Computed values

Within r2SCAN+D3(BJ), the (100) face of V3C (Pmmn, No. 59) (4.1 Å film) is found to have a surface energy of 3.04 J/m². The (11-20) face of Ba2PtNi (R3m, No. 160) (8.6 Å film) was studied in DFT (PBEsol), where its surface energy equals 0.67 J/m². Within PET-OMat-S (machine-learned potential), the (110) face of Y4TaN5 (I4, No. 79) (21.1 Å film) is found to have a surface energy of 1.40 J/m². The (0001) face of ScTi3In3 (P63/m, No. 176) (4.7 Å film) was studied in DFT (PBEsol), where its surface energy equals 1.31 J/m². Within DFT-LDA, the (110) surface of CaBiS2Br (C2/m) (7.7 Å film) (remark: doubtful: it includes the strain energy of another functional's geometry) is found to have a surface energy of 0.49 J/m². Within r2SCAN+SOC, the (11-20) face of BaSbAs (P3m1, No. 156) (14.4 Å film) (remark: doubtful: it includes the strain energy of another functional's geometry) is found to have a surface energy of 0.20 J/m². The (100) surface of TiPdNiAu (I-4m2) (9.6 Å film) was studied in r2SCAN+rVV10, where its surface energy equals 2.42 J/m². Within hybrid DFT (HSE06), the (100) face of CaPt2Ga2 (I4/mmm, No. 139) (6.1 Å film) (remark: doubtful: it includes the strain energy of another functional's geometry) is found to have a surface energy of 1.01 J/m². Within r2SCAN+SOC, the (100) face of ordered Zr0.75Ti0.25N (I4/mmm, No. 139) (11.2 Å film) is found to have a surface energy of 1.51 J/m². Within SevenNet-l3i5+D3(BJ) (machine-learned potential), the (010) face of Ta3O7F (Cmmm, No. 65) (5.3 Å film) is found to have a surface energy of 1.56 J/m². The (100) face of Mg8In3 (C2/m, No. 12) (14.4 Å film) was studied in TM (remark: doubtful: it includes the strain energy of another functional's geometry), where its surface energy equals 0.91 J/m². The (11-20) face of MgScS2 (R-3m, No. 166) (7.2 Å film) was studied in hybrid DFT (HSE06) (remark: doubtful: it includes the strain energy of another functional's geometry), where its surface energy equals 1.04 J/m².